Calculated properties

crystal & symmetry & case & method & result \\
\hline
CuNi8F24 & Pmmm & wavelength: 555, thickness: 200 & r2SCAN & CIELAB b* -3; chroma C* 23; fraction of incident solar radiation absorbed by a flat surface 71 %; daylight transmittance at a film thickness of 200 nm 10 %; photon-energy span of the hyperbolic band 0.00 eV; polarization-dependent reflectance difference (555 nm) 6 points \\
B1 yttrium monotelluride & - & wavelength: 633, thickness: 10 & PBEsol & CIELAB b* 1; chroma C* 23; fraction of incident solar radiation absorbed by a flat surface 45 %; daylight transmittance at a film thickness of 10 nm 73 %; photon-energy span of the hyperbolic band 0.00 eV; polarization-dependent reflectance difference (633 nm) 0 points \\
Ni$_{4}$AlSi$_{3}$ (nickel aluminum silicide) & #146 & wavelength: 1240, thickness: 10 & r2SCAN & CIELAB b* 1; chroma C* 2; fraction of incident solar radiation absorbed by a flat surface 45 %; daylight transmittance at a film thickness of 10 nm 18 %; photon-energy span of the hyperbolic band 0.00 eV; polarization-dependent reflectance difference (1240 nm) 9 points \\
B19 WIr & #51 & wavelength: 1000, thickness: 10 & r2SCAN & CIELAB b* -4; chroma C* 4; fraction of incident solar radiation absorbed by a flat surface 42 %; daylight transmittance at a film thickness of 10 nm 19 %; photon-energy span of the hyperbolic band 0.00 eV; polarization-dependent reflectance difference (1000 nm) 6 points \\
Tc2Os3C & P-6m2 & wavelength: 633, thickness: 10 & r2SCAN & CIELAB b* -7; chroma C* 7; fraction of incident solar radiation absorbed by a flat surface 40 %; daylight transmittance at a film thickness of 10 nm 15 %; photon-energy span of the hyperbolic band 0.15 eV; polarization-dependent reflectance difference (633 nm) 4 points \\
Hf4V3C3Cl7F & P3m1 & wavelength: 555, thickness: 200 & r2SCAN & CIELAB b* 2; chroma C* 2; fraction of incident solar radiation absorbed by a flat surface 72 %; daylight transmittance at a film thickness of 200 nm 6 % \\
Zr6AsS4 & C2/m & wavelength: 633, thickness: 10 & r2SCAN & CIELAB b* 8; chroma C* 8; fraction of incident solar radiation absorbed by a flat surface 47 %; daylight transmittance at a film thickness of 10 nm 32 %; photon-energy span of the hyperbolic band 0.00 eV; polarization-dependent reflectance difference (633 nm) 4 points \\
rhombohedral perovskite LaNiO$_{3}$ & - & wavelength: 555, thickness: 200 & PBEsol & CIELAB b* 29; chroma C* 29; fraction of incident solar radiation absorbed by a flat surface 55 %; daylight transmittance at a film thickness of 200 nm 0.00 %; photon-energy span of the hyperbolic band 0.00 eV; polarization-dependent reflectance difference (555 nm) 2 points \\
L10 TaIr & - & wavelength: 1000, thickness: 10 & PBEsol & CIELAB b* -6; chroma C* 6; fraction of incident solar radiation absorbed by a flat surface 38 %; daylight transmittance at a film thickness of 10 nm 16 %; photon-energy span of the hyperbolic band 0.00 eV; polarization-dependent reflectance difference (1000 nm) 0 points \\
ZrBi$_{3}$N (zirconium bismuth nitride) & #10 & wavelength: 633, thickness: 10 & r2SCAN & CIELAB b* -1; chroma C* 1; fraction of incident solar radiation absorbed by a flat surface 26 %; daylight transmittance at a film thickness of 10 nm 15 %; photon-energy span of the hyperbolic band 0.00 eV; polarization-dependent reflectance difference (633 nm) 20 points \\
intermetallic ZnAl$_{5}$ & #194 & wavelength: 633, thickness: 10 & PBEsol & CIELAB b* 1; chroma C* 1; fraction of incident solar radiation absorbed by a flat surface 7 %; daylight transmittance at a film thickness of 10 nm 10 %; photon-energy span of the hyperbolic band 0.00 eV; polarization-dependent reflectance difference (633 nm) 1 points \\
Mg$_{15}$Al$_{2}$N$_{2}$ (magnesium aluminum nitride) & #156 & wavelength: 800, thickness: 10 & r2SCAN & CIELAB b* 1; chroma C* 1; fraction of incident solar radiation absorbed by a flat surface 12 %; daylight transmittance at a film thickness of 10 nm 28 %; photon-energy span of the hyperbolic band 0.00 eV; polarization-dependent reflectance difference (800 nm) 1 points \\
La$_{2}$Ge$_{3}$Te$_{5}$Se$_{5}$ & #31 & wavelength: 633, thickness: 10 & r2SCAN & CIELAB b* -6; chroma C* 7; fraction of incident solar radiation absorbed by a flat surface 51 %; daylight transmittance at a film thickness of 10 nm 52 %; photon-energy span of the hyperbolic band 1.40 eV; polarization-dependent reflectance difference (633 nm) 16 points \\
Sr3LaCu2Al2O10 & P21 & wavelength: 555, thickness: 200 & r2SCAN & CIELAB b* -1; chroma C* 3; fraction of incident solar radiation absorbed by a flat surface 81 %; daylight transmittance at a film thickness of 200 nm 11 %; photon-energy span of the hyperbolic band 0.30 eV; polarization-dependent reflectance difference (555 nm) 2 points \\
Sr$_{4}$RuSi (strontium ruthenium silicide) & #129 & wavelength: 633, thickness: 10 & PBEsol & CIELAB b* 9; chroma C* 9; fraction of incident solar radiation absorbed by a flat surface 43 %; daylight transmittance at a film thickness of 10 nm 52 %; photon-energy span of the hyperbolic band 0.00 eV; polarization-dependent reflectance difference (633 nm) 5 points \\
BiPd$_{3}$Te$_{2}$ (bismuth palladium telluride) & #194 & wavelength: 1000, thickness: 10 & r2SCAN & CIELAB b* 1; chroma C* 3; fraction of incident solar radiation absorbed by a flat surface 29 %; daylight transmittance at a film thickness of 10 nm 30 %; photon-energy span of the hyperbolic band 0.00 eV; polarization-dependent reflectance difference (1000 nm) 2 points \\
AlTi$_{4}$N$_{5}$ (aluminum titanium nitride) & #156 & wavelength: 800, thickness: 10 & r2SCAN & CIELAB b* 60; chroma C* 61; fraction of incident solar radiation absorbed by a flat surface 29 %; daylight transmittance at a film thickness of 10 nm 77 %; photon-energy span of the hyperbolic band 0.00 eV; polarization-dependent reflectance difference (800 nm) 1 points \\